DFT results

[DFT-LDA] Ge8SiC7 (P3m1, no. 156), under 2 GPa: electronic density of states near the Fermi level (within about 0.4 eV) = 0.244 states/eV per atom